## Ba3Pb4Zr2O7S4 (space group I4/mmm)
DFT-r2SCAN results
density: 6.78 g/cm³
cohesive energy: 5.35 eV/atom

## TiNb3V7Mo (space group Cm)
DFT-r2SCAN results
volume: 15.2 Å³ per atom

## Ca2YS3 (space group P-3m1)
DFT-r2SCAN results
density: 3.30 g/cm³
energy above competing phases: 12 meV/atom
cohesive energy: 5.24 eV/atom
states at Fermi level: 0.21 per eV per atom

## NiGeS (space group Pbca)
r2SCAN+rVV10 results
remark: without scattering by electrons
lattice thermal conductivity along a at 300 K by the Boltzmann equation in r2SCAN: 16.76 W/(m K)
lattice thermal conductivity along b at 300 K by the Boltzmann equation in r2SCAN: 15.02 W/(m K)
lattice thermal conductivity along c at 300 K by the Boltzmann equation in r2SCAN: 13.31 W/(m K)
mean lattice thermal conductivity with one isotope of each element at 300 K by the Boltzmann equation in r2SCAN: 15.86 W/(m K)
lattice thermal conductivity in its best direction at 300 K by the Boltzmann equation in r2SCAN: 16.76 W/(m K)

## germanium disulfide (space group I-42d)
DD-r2SCANH with spin-orbit coupling results
theoretical band gap: 4.20 eV
measured: GeS2 (phase not stated): band gap = 3.4 eV

## dicobalt phosphide (space group Fm-3m)
DFT-PBEsol results
energy of formation: -0.66 eV per atom
measured: Co2P (Pnma): formation enthalpy = -45 kcal/mol (298 K)

## Li2BiSbSe4 (space group P21/m)
r2SCAN+rVV10 results
net moment: 0.00 μB per atom

## PdSnS (space group Pca21), temperature: 300
Boltzmann equation in PET-MAD, on a structure that the potential relaxed and DFT didn't results
mean lattice thermal conductivity at 300 K by the Boltzmann equation in a learned potential: 10.60 W/(m K)
lattice thermal conductivity in its best direction at 300 K by the Boltzmann equation in a learned potential: 11.69 W/(m K)
lattice thermal conductivity in its worst direction at 300 K by the Boltzmann equation in a learned potential: 9.19 W/(m K)
ratio of the best direction's lattice thermal conductivity to the worst's at 300 K by the Boltzmann equation in a learned potential: 1.27
mean lattice thermal conductivity with one isotope of each element at 300 K by the Boltzmann equation in a learned potential: 10.98 W/(m K)
mean width of the phonons, as a share of their frequency, at 300 K by the Boltzmann equation in a learned potential: 0.60 %

## Na6MgAl4CrO12 (space group Pc)
r2SCAN+U results
energy of formation: -2.62 eV per atom

## GaAlSi2As2(11-22) surface (space group P63mc)
r2SCAN+rVV10 results
remark: may be polar
surface energy: 1.28 J/m²

## GaHf2SbO8 (space group Immm)
DD-RSH-CAM with spin-orbit coupling results
theoretical band gap: 5.17 eV

## Ag4PbP12 (space group P21/c)
DFT-r2SCAN results
theoretical band gap: 0.71 eV

## Sr4Bi3I (space group Pm-3m)
r2SCAN+rVV10 results
density: 5.89 g/cm³
cohesive energy: 3.24 eV/atom
states at Fermi level: 0.658 per eV per atom

## K2ZnV2O7 (space group P-421m)
r2SCAN+U results
theoretical band gap: 3.57 eV

## LiAgPbTe2 (space group P3m1)
DFT-r2SCAN results
bulk modulus: 41 GPa

## InV7O18 (space group P-1)
r2SCAN+U results
remark: the magnetic order is undecided
largest atomic moment: 1.39 μB
magnetisation: 0.06 T
lead of parallel spins over the best other order: 0.0 meV per magnetic atom

## ErFeC(102) surface (space group P42/mmc)
DFT-r2SCAN results
work function: 3.50 eV

## CoAl5Te3O18(10-10) surface (space group P321), spin polarisation off
DFT-r2SCAN results
ionization potential: 7.82 eV

## silica(10-10) surface (space group R32)
DFT-r2SCAN results
ionization potential: 7.58 eV
measured: SiO2 (amorphous): ionisation energy = 9.4 eV

## MnFe3Ga(100) surface (space group P21/m)
DFT-r2SCAN results
surface energy: 1.90 J/m²

## NaTa2CN2 (space group P-3m1)
DFT-r2SCAN results
ratio of the second-greatest to the greatest of the three principal plasma energies: 1
share of sunlight that a flat surface absorbs: 57 %
transmittance of daylight through a film 10 nm thick: 36 %
plasmonic quality −ε1/ε2 at 633 nm: 0.00
reflectance at 633 nm: 49 %
contrast of the reflectance between polarisations at 633 nm: 7 points

## MgTcC2 (space group P63/mmc)
DFT-r2SCAN results
density: 5.86 g/cm³
cohesive energy: 5.48 eV/atom
states at Fermi level: 0.532 per eV per atom

## Na4Li2GeSbS2 (space group I4/mmm)
DFT-r2SCAN results
density: 2.93 g/cm³
energy above competing phases: 146 meV/atom
cohesive energy: 2.84 eV/atom
states at Fermi level: 0.18 per eV per atom

## Cs5SnP3 (space group P21/c)
DFT-r2SCAN results
density: 4.24 g/cm³
energy above competing phases: 25 meV/atom
cohesive energy: 2.33 eV/atom

## rhombohedral lead metaniobate (space group R3m)
DFT-HSE06 results
theoretical least direct gap: 4.04 eV
theoretical band gap with spin-orbit coupling: 3.97 eV

## ScWMoB6 (space group P3m1)
DFT-r2SCAN results
shear modulus: 238 GPa
Young's modulus: 553 GPa

## Mg2CdO3 (space group P-3m1)
DFT-r2SCAN results
density: 5.51 g/cm³
energy above competing phases: 56 meV/atom
cohesive energy: 4.52 eV/atom

## bismuth titanate (space group Aea2)
HSE06, on the structure from r2SCAN+rVV10, of the electrons alone, at long wavelengths results
birefringence in HSE06: 0.081
refractive index in HSE06: 2.418
measured: Bi4Ti3O12 (phase not stated): refractive index = 2.6725 (at 589 nm)

## RaCr2VO6 (space group Cmc21), temperature: 300
Boltzmann equation in r2SCAN+U results
remark: without scattering by spins
mean lattice thermal conductivity at 300 K by the Boltzmann equation in r2SCAN+U: 8.74 W/(m K)
lattice thermal conductivity in r2SCAN+U at 300 K in the worst direction: 3.23 W/(m K)
ratio of the lattice thermal conductivity in r2SCAN+U at 300 K in the best direction to that in the worst: 3.7

## Ba4Ti4(CN2)F22 (space group P-1)
r2SCANh results
theoretical least direct gap: 3.60 eV
theoretical band gap with spin-orbit coupling: 3.59 eV
density: 4.21 g/cm³
energy above competing phases: 30 meV/atom

## TiTa4N6 (space group P6322), (10-12) surface
DFT-PBEsol results
work function: 3.60 eV

## Zr5Cu4(109) surface (space group I4/mmm)
DFT-r2SCAN results
surface energy: 1.70 J/m²